Simulation summary

Task: estimate the PBEsol result for tetragonal Al4PdSi (P4/mmm, no. 123).
Answer: elastic tensor component C33 112.8 GPa, elastic tensor component C44 60.94 GPa, VRH Poisson's ratio 0.381, longitudinal sound velocity v_l (polycrystalline) 5.842 km s⁻¹, polycrystalline transverse sound velocity 2.559 km s⁻¹ and elastic Debye temperature θ_D 332.4 K

Q: What does r2SCAN give for Li5PSe (P4/mmm)?
A: The E_form is -1.0 eV atom⁻¹.